Crystal; Space group; Method; Bulk modulus B [GPa]
Ti4Co7Si6; Im-3m; r2SCAN; 207
Ca7H12Cl2; P-6; r2SCAN; 49